First-principles data

## (101) surface of α-cristobalite SiO$_{2}$ with a single-silanol density of 4.9 nm⁻², C atom (in a molecule with no bond to the surface; bonded to 3 H and N; one of 6 alike) of intact adsorbed B(NMe2)3, at a coverage of 0.61/nm²
r2SCAN ΔSCF on r2SCAN+rVV10 geometries results
remark: its lab check passed, but had no case like this
C 1s BE (vs. E$_{vac}$ of the adsorbate-free surface, one-point calibration to experiment): 291.26 eV

## Si$_{3}$N$_{4}$(0001) (β phase, OH: 6.0 nm⁻², NH: 6.0 nm⁻²), C atom (in C2H5Zn; bonded to 3 H and C) of the adsorbed product of the step O-H* + ZnEt2 → O-ZnEt* + C2H6, at a coverage of 0.67/nm²
r2SCAN ΔSCF on r2SCAN+rVV10 geometries results
remark: its lab check passed, but had no case like this; the surface is metastable, as it has a lower form; the product may have lower forms
C 1s BE (vs. E$_{vac}$ of the adsorbate-free surface, one-point calibration to experiment): 290.04 eV

## Mo(110) (clean surface), C atom (bonded to 2 C and Co, and to Mo of the surface) of intact adsorbed dicobalt hexacarbonyl tert-butylacetylene, at a coverage of 0.65/nm²
PBEsol ΔSCF on r2SCAN+rVV10 geometries results
remark: its lab check passed, but had no case like this; partly dissociated, with a bond stretched by over 18%
C 1s BE (vs. E$_{F}$, one-point calibration to experiment): 283.65 eV

## Ru(0001) (clean surface), C atom (bonded to O and Co, and to 3 Ru of the surface; one of 4 alike) of intact adsorbed dicobalt hexacarbonyl tert-butylacetylene, at a coverage of 0.63/nm²
RPBE ΔSCF on r2SCAN+rVV10 geometries results
remark: its lab check passed, but had no case like this; partly dissociated, with a bond stretched by over 18%
C 1s BE (vs. E$_{F}$, one-point calibration to experiment): 285.26 eV

## hydroxylated m-ZrO$_{2}$(-111) at a bridging OH coverage of 4.5 nm⁻², C atom (in C7H10NZr; bonded to 3 H and N) of the adsorbed product of the step O-Zr(C5H5)(NMe2)2* → O-Zr(C5H5)(NMeCH2)* + HNMe2 (earlier: ZrCp(NMe2)3 binds at O-H and loses NMe2 as HNMe2), at a coverage of 0.75/nm²
PBEsol ΔSCF on r2SCAN+rVV10 geometries results
remark: its lab check passed, but had no case like this; the product may have lower forms
C 1s BE (vs. E$_{vac}$ of the adsorbate-free surface, one-point calibration to experiment): 290.04 eV

## amorphous HfO2 with 6.7 OH per nm², C atom (in C12H33HfN4; bonded to 3 H and N; one of 4 alike) of reacted Hf(NEtMe)4 (turned into C12H33HfN4 (with H from the slab, on O)), coverage 0.42 per nm²
PBEsol ΔSCF on r2SCAN+rVV10 geometries results
remark: its lab check passed, but had no case like this; one small patch, and a learned potential made the glass; other products may be lower
C 1s BE (vs. E$_{vac}$ of the adsorbate-free surface, one-point calibration to experiment): 289.56 eV

## Rh(111) (clean surface), C atom (in C4CrO4; bonded to O and Cr, and to Rh of the surface; C-O 1.21 Å, C-Cr 1.90 Å, C-surface Rh 2.10 Å) of reacted Cr(CO)6 (split into C4CrO4 (on Rh) and 2 × CO (on Rh)), at a coverage of 1.01/nm²
r2SCAN ΔSCF on r2SCAN+rVV10 geometries results
remark: its lab check passed, but had no case like this; other products may be lower
C 1s BE (vs. E$_{F}$, one-point calibration to experiment): 285.19 eV

## clean (100) surface of germanium with p(2×2) ordering of buckled dimers, C atom (bonded to H and 2 C, and to Ge of the surface) of intact adsorbed pyrrole, at a coverage of 0.78/nm²
HSE06 ΔSCF on r2SCAN+rVV10 geometries results
C 1s BE (vs. E$_{vac}$ of the adsorbate-free surface, one-point calibration to experiment): 289.85 eV

## bare, unpassivated NiSi(010) (space group No. 62, Pnma setting, b shortest), C atom (bonded to 2 H, C and S) of intact adsorbed BuSH, at a coverage of 0.89/nm²
PBEsol ΔSCF on r2SCAN+rVV10 geometries results
remark: its lab check passed, but had no case like this; the thin slab distorts; the surface is metastable, as it has a lower form; at best metastable, as a reacted form is lower
C 1s BE (vs. E$_{F}$, one-point calibration to experiment): 285.37 eV

## bare Cu(100), C atom (in C6H18N3Sn; bonded to 3 H and N; one of 6 alike) of reacted Sn(NMe2)4 (split into C6H18N3Sn (on Cu) and C2H6N (on Cu)), coverage 0.99 per nm²
RPBE ΔSCF on r2SCAN+rVV10 geometries results
remark: its lab check passed, but had no case like this; other products may be lower
C 1s BE (vs. E$_{F}$, one-point calibration to experiment): 285.37 eV

## adsorbate-free (100) surface of Si$_{0.5}$Ge$_{0.5}$ with p(2×2)-ordered tilted dimers, C atom (bonded to 2 C and O) of intact adsorbed acetylacetone (enol), at a coverage of 0.82/nm²
r2SCAN ΔSCF on r2SCAN+rVV10 geometries results
remark: one random arrangement of the alloy; less sure, as electrons probably drifted into a level that the hole pulls down
C 1s BE (vs. E$_{vac}$ of the adsorbate-free surface, one-point calibration to experiment): 290.87 eV

## W(110)-(2×1) with 0.5 ML of O in threefold hollow sites, C atom (in C2H5; bonded to 3 H and C) of the adsorbed product of the step ZnEt2 → ZnEt* + Et*, at a coverage of 0.88/nm²
RPBE ΔSCF on r2SCAN+rVV10 geometries results
remark: its lab check passed, but had no case like this; the product may have lower forms
C 1s BE (vs. E$_{F}$, one-point calibration to experiment): 284.20 eV

## clean GaN(10-10) surface, C atom (bonded to 2 H, C and Al, and to Ga of the surface) of intact adsorbed AlEt3, at a coverage of 1.01/nm²
r2SCAN ΔSCF on r2SCAN+rVV10 geometries results
remark: its lab check passed, but had no case like this; at best metastable, as a reacted form is lower
C 1s BE (vs. E$_{vac}$ of the adsorbate-free surface, one-point calibration to experiment): 289.36 eV

## hydroxylated α-Al2O3(0001), with 15.3 bridging OH per nm², C atom (in a molecule with no bond to the surface; bonded to 3 H and C; one of 3 alike) of intact adsorbed dicobalt hexacarbonyl tert-butylacetylene, coverage 0.73 per nm²
r2SCAN ΔSCF on r2SCAN+rVV10 geometries results
remark: its lab check passed, but had no case like this
C 1s BE (vs. E$_{vac}$ of the adsorbate-free surface, one-point calibration to experiment): 289.48 eV

## hydrogen-free diamond(100) (2×1) symmetric-dimer surface, surface C atom (bonded to 3 C, and to Cl of the adsorbate; 0.1 Å above the adsorbate-free surface's top heavy atom) beside intact adsorbed HfCl4, at a coverage of 0.99/nm²
PBEsol ΔSCF on r2SCAN+rVV10 geometries results
remark: its lab check passed, but had no case like this; a lower magnetic state wasn't used
C 1s BE (vs. E$_{vac}$ of the adsorbate-free surface, one-point calibration to experiment): 291.84 eV
carbon 1s core-electron binding energy shift (ΔCEBE) from the same level in the substrate: 0.78 eV

## hydroxylated β-Ga$_{2}$O$_{3}$(010) surface with 5.8 terminal and 5.8 bridging OH groups per nm², C atom (in CH3O; bonded to 3 H and O) of the adsorbed product of the step OH* + MeOH → OMe* + H2O, at a coverage of 0.73/nm²
HSE06 ΔSCF on r2SCAN+rVV10 geometries results
remark: its lab check passed, but had no case like this; the product may have lower forms
C 1s BE (vs. E$_{vac}$ of the adsorbate-free surface, one-point calibration to experiment): 290.97 eV

## bare Ir(111), C atom (in C8H24N4Ta; bonded to 3 H and N; one of 8 alike) of the adsorbed product of the step Ta(NMe2)5 → Ta(NMe2)4* + NMe2*, coverage 0.98 per nm²
RPBE ΔSCF on r2SCAN+rVV10 geometries results
remark: its lab check passed, but had no case like this; the product may have lower forms
C 1s BE (vs. E$_{F}$, one-point calibration to experiment): 284.91 eV

## bare C54-TiSi2(001), C atom (bonded to 3 H and N; C-N 1.45 Å; one of 4 alike) of intact adsorbed Sn(NMe2)4, coverage 0.64 per nm²
RPBE ΔSCF on r2SCAN+rVV10 geometries results
remark: its lab check passed, but had no case like this; the thin slab distorts; the surface is metastable, as it has a lower form; partly dissociated, with a bond stretched by over 18%; at best metastable, as a reacted form is lower; the hole is probably overscreened in this small cell; a charge-transfer final state, so the main line may lie higher
C 1s BE (vs. E$_{F}$, one-point calibration to experiment): 285.81 eV

## clean c-TaN(100) with a distorted structure, C atom (bonded to 3 H and C; one of 3 alike) of intact adsorbed GaEt3, at a coverage of 0.65/nm²
RPBE ΔSCF on r2SCAN+rVV10 geometries results
remark: its lab check passed, but had no case like this; the thin slab distorts; the surface is metastable, as it has a lower form; the slab is probably too thin, so it may be 0.4 eV off
C 1s BE (vs. E$_{F}$, one-point calibration to experiment): 285.44 eV

## clean (110) face of TiO$_{2}$ in the rutile structure, C atom (in C5HF6O2; bonded to O and 2 C; one of 2 alike) of reacted hexafluoroacetylacetone (enol) (split into C5HF6O2 (on Ti) and H (on O)), at a coverage of 0.87/nm²
PBEsol ΔSCF on r2SCAN+rVV10 geometries results
remark: its lab check passed, but had no case like this; other products may be lower
C 1s BE (vs. E$_{vac}$ of the adsorbate-free surface, one-point calibration to experiment): 293.04 eV

## Co(0001) (clean surface), C atom (in CH3; bonded to 3 H, and to 3 Co of the surface; one of 3 alike) of the adsorbed product of the step AlMe* → Al* + Me* (earlier: AlMe3 monomer dissociates at its bond to Me, then the fragment gives Me to the face), at a coverage of 1.19/nm²
r2SCAN ΔSCF on r2SCAN+rVV10 geometries results
remark: its lab check passed, but had no case like this; the product may have lower forms
C 1s BE (vs. E$_{F}$, one-point calibration to experiment): 283.88 eV

## bare AlN(10-10), C atom (in C12H10Co2O6; bonded to O, C and 2 Co) of reacted dicobalt hexacarbonyl tert-butylacetylene (rearranged), coverage 0.59 per nm²
r2SCAN ΔSCF on r2SCAN+rVV10 geometries results
remark: its lab check passed, but had no case like this; other products may be lower; less sure, as electrons probably drifted into a level that the hole pulls down
C 1s BE (vs. E$_{vac}$ of the adsorbate-free surface, one-point calibration to experiment): 291.11 eV

## hydroxylated wz-ZnO(0001) (5.6 μ-OH nm⁻²), C atom (in C10H14InO4; bonded to O and 2 C; one of 4 alike) of the adsorbed product of the step O-H* + In(acac)3 → O-In(acac)2* + Hacac, at a coverage of 0.92/nm²
r2SCAN ΔSCF on r2SCAN+rVV10 geometries results
remark: its lab check passed, but had no case like this; the slab has an unscreened polarization field; the slab's own field lowers the top's lines by roughly 0.2 eV against the substrate's; the product may have lower forms; less sure, as electrons probably drifted into a level that the hole pulls down
C 1s BE (vs. E$_{vac}$ of the adsorbate-free surface, one-point calibration to experiment): 290.56 eV

## clean In$_{0.5}$Ga$_{0.5}$As(110) surface, C atom (bonded to 3 H and Si; one of 3 alike) of intact adsorbed SiMe3(NMe2), at a coverage of 0.69/nm²
PBEsol ΔSCF on r2SCAN+rVV10 geometries results
remark: its lab check passed, but had no case like this; the alloy is an ordered stand-in
C 1s BE (vs. E$_{vac}$ of the adsorbate-free surface, one-point calibration to experiment): 289.46 eV